With DFT-HSE06, we obtain for a vacancy of Si next to interstitial Li in diamond cubic Si (space group Fd-3m) (charge +1, spin 1, about Cs symmetry, nucleus: Si with 3 Si at 2.35 to 2.36 Å, 3.97 Å from the atom with the most spin) (remark: rough, as it's sensitive to the k-mesh; the isotropic part lacks core polarization) a smallest-magnitude principal value of the ²⁹Si hyperfine tensor of 8.45 MHz, a median-magnitude eigenvalue of A(²⁹Si) of 8.45 MHz and a largest-magnitude principal value of the ²⁹Si hyperfine tensor of 38.9 MHz.